pristine silver (111) substrate, surface Ag atom (bonded to 9 Ag, and to Cl of the adsorbate; level with the adsorbate-free surface's top heavy atom; one of 3 alike) beside the adsorbed product of the step MoO2Cl2 → MoO2Cl* + Cl*, coverage 0.87 per nm²
functional: RPBE ΔSCF on r²SCAN+rVV10 geometries
remark: its lab check passed, but had no case like this; the product may have lower forms
Ag 3d5/2 core-level binding energy (CLBE, Fermi-level reference, aligned to one measured peak): 368.09 eV
Ag 3d5/2 core-level shift with respect to the substrate line: -0.23 eV